First-principles data

A neutral native calcium interstitial (Ca_i) in Ca-Zn compound CaZn (Cmcm) (supercell of 24 atoms, under calcium-rich conditions) was studied in SevenNet-0 (machine-learned potential) (remark: doubtful: it relaxed to a cell whose proportions differ from the given one's by over 8%), where its E_form equals 1.69 eV.

A neutral vacancy on the molybdenum sublattice (V_Mo) (site 1 of 2) in ZrWMo2S8 (zirconium tungsten molybdenum sulfide) (P3m1) (36-atom cell, μ_i = μ_i(pure element)) was studied in PET-OMAD-S (machine-learned potential) (remark: doubtful: it includes the strain energy of another functional's geometry), where its E_form equals 6.34 eV.

Within HSE06, a neutral vacancy on the rhodium sublattice (V_Rh) (site 3 of 3) in La-Rh-Ga-Al compound La2Rh4Ga3Al (P-4m2) (30-atom cell, μ_i = μ_i(pure element)) (remark: doubtful: it includes the strain energy of another functional's geometry) is found to have an E_form of 2.21 eV.

Within r2SCAN+D3(BJ), a neutral gallium-on-selenium antisite defect (Ga_Se) (site 1 of 2) in Ga3AlSe2S2 (P3m1) (32-atom cell, μ_i = μ_i(pure element)) is found to have an E_form of 3.35 eV.

A neutral vacancy on the manganese sublattice (V_Mn) in Cu2MnSiS4 (Pmn2_1) (32-atom cell, μ_i = μ_i(pure element)) was studied in PET-OMat-S (machine-learned potential), where its E_form equals 1.43 eV.

Within SevenNet-0 (machine-learned potential), a neutral vacancy on the tin sublattice (V_Sn) (next to 3 S and 3 Se) in Hf2Sn2S7Se (P3m1) (36-atom cell, μ_i = μ_i(pure element)) (remark: doubtful: it includes the strain energy of another functional's geometry) is found to have an E_form of 2.13 eV.

A neutral vacancy on the copper sublattice (V_Cu) (4-fold site) in Ca-Cu-Zn compound Ca3Cu3Zn8 (C2/m) (28-atom cell, μ_i = μ_i(pure element)) was studied in PBEsol, where its E_form equals 0.65 eV.

Within LAK, a neutral vacancy on the sulfur sublattice (V_S) (site 2 of 6) in MgCd4HgS6 (magnesium cadmium mercury sulfide) (Cm) (36-atom cell, μ_i = μ_i(pure element)) (remark: doubtful: it includes the strain energy of another functional's geometry) is found to have an E_form of 3.04 eV.